crystal & symmetry & system & functional & remark & specific surface energy [J m-2] & measured \\
\hline
fluorite-type CoSi2(111) surface & Fm-3m & t_film = 6.1 Å & GGA-PBE & doubtful: it includes the strain energy of another functional's geometry & 1.50 & - \\
Co1 Pd1 Si2(010) surface & P21/m & t_film = 6.6 Å & GGA-PBE & - & 1.74 & - \\
N3 Nb1 Ta2(010) surface & Imm2 & t_film = 13.5 Å & MACE-MPA-0 (machine-learned potential) & - & 2.20 & - \\
wurtzite AlSb(11-20) surface & P63mc & t_film = 13.0 Å & r2SCAN meta-GGA & - & 0.59 & - \\
As1 In3 Sb2(11-20) surface & P3m1 & t_film = 6.8 Å & DFT-LDA & doubtful: it includes the strain energy of another functional's geometry & 0.58 & - \\
alpha-quartz GeO2 & P3221 & (0001) surface, 9.6 Å film & DFT-LDA & doubtful: it includes the strain energy of another functional's geometry & 0.49 & - \\
Ni1 Si2(111) surface & Fm-3m & t_film = 6.3 Å & GGA-PBE & - & 1.03 & - \\
Al4 N3 P1(11-20) surface & P3m1 & t_film = 8.2 Å & PBE+D3(BJ) & doubtful: it includes the strain energy of another functional's geometry & 1.25 & - \\
antifluorite K2S(111) surface & - & t_film = 12.5 Å & vdW-DF-cx & doubtful: it includes the strain energy of another functional's geometry & 0.27 & - \\
C1 Hf1 N2 Ti2(010) surface & Imm2 & t_film = 8.7 Å & GGA-PBEsol & - & 1.61 & - \\
hexagonal MnNiGe(11-20) surface & P63/mmc & t_film = 6.1 Å & SevenNet-0 (machine-learned potential) & - & 1.31 & - \\
H-LaBO3(010) surface & - & t_film = 7.7 Å & CHGNet 0.3.0 (machine-learned potential) & - & 0.80 & - \\
CuTaS3 & Pnma & (001) surface, 17.5 Å film & GGA-PBEsol & - & 0.22 & - \\
3C-AlN(110) surface & - & t_film = 4.6 Å & PBE+D3 & - & 2.82 & - \\
Nb1 Si4 W1(010) surface & Cmmm & t_film = 8.0 Å & r2SCAN+rVV10 & doubtful: it includes the strain energy of another functional's geometry & 2.41 & - \\
ordered Ga0.5Al0.5P0.75As0.25(010) surface & Cm & t_film = 9.8 Å & DFT-LDA & doubtful: it includes the strain energy of another functional's geometry & 0.98 & - \\
Cs1 Lu1 S2(11-20) surface & P63/mmc & t_film = 3.9 Å & PET-OMAD-S (machine-learned potential) & - & 0.29 & - \\
S2 Ta1 Ti1(100) surface & Imm2 & t_film = 8.2 Å & PET-MAD-S 1.6 (machine-learned potential) & - & 1.48 & - \\
L12 MnPt3(111) surface & Pm-3m & t_film = 11.3 Å & MACE-MPA-0 (machine-learned potential) & - & 1.69 & - \\
Al4 Ni3(001) surface & C2/m & t_film = 9.1 Å & EAM (force field) & - & 1.64 & - \\
Sr(001) surface & Im-3m & t_film = 11.7 Å & PET-OMat-S (machine-learned potential) & - & 0.29 & - \\
α-PbO2-type SnO2(001) surface & - & t_film = 10.6 Å & GGA-PBE & - & 1.36 & - \\
Bi1 Rb3(0001) surface & P63/mmc & t_film = 11.6 Å & revPBE+D3(BJ) & doubtful: it includes the strain energy of another functional's geometry & 0.25 & - \\
CsCl-type LiPd(110) surface & Pm-3m & t_film = 10.4 Å & r2SCAN meta-GGA & doubtful: it includes the strain energy of another functional's geometry & 1.10 & - \\
Au1 In2(100) surface & P4/nmm & t_film = 5.3 Å & r2SCAN+rVV10 & doubtful: it includes the strain energy of another functional's geometry & 0.75 & - \\
Cr2 N2 Nb1 W1(100) surface & P4/nmm & t_film = 9.0 Å & SevenNet-l3i5 (machine-learned potential) & - & 2.49 & - \\
fcc Fe(001) surface & - & t_film = 7.0 Å & GGA-PBE & not the ground state; doubtful & 2.36 & Fe (γ, Fm-3m): mean surface energy 2.1 J/m² (polycrystal) \\
ZrTiO4 & P21212 & (010) surface, 5.1 Å film & PET-OMat-S (machine-learned potential) & - & 0.89 & - \\
GeSb2Te4 & R-3m & (10-11) surface, 3.8 Å film & GGA-PBEsol & - & 0.43 & - \\
rock-salt ScN(001) surface & - & t_film = 13.6 Å & MACE-MPA-0 (machine-learned potential) & - & 1.40 & - \\
Co1 Ru1(11-20) surface & R-3m & t_film = 7.7 Å & SevenNet-0 (machine-learned potential) & not the ground state & 2.71 & - \\
Al2O3 & R3m & (11-20) surface, 4.5 Å film & PET-MAD-S 1.6 (machine-learned potential) & - & 1.70 & Al2O3 (phase not stated): mean surface energy 0.905 J/m² (polycrystal) \\